Computed values

| Crystal | Case | Functional | Mean Cr-C bond length [Å] | Shortest intermolecular O-H contact [Å] | Shortest intermolecular C-H contact [Å] | Shortest intermolecular C-C contact [Å] |
|---|---|---|---|---|---|---|
| solid Cr(C4H7)(C5H5)(CO)2 (C4H7 has SMILES C=C([CH2-])C) | molecular crystal, sp. gr. P21/c, Z(primitive) = 4 | rev-vdW-DF2 | 2.120 | 2.34 | 2.72 | 3.34 |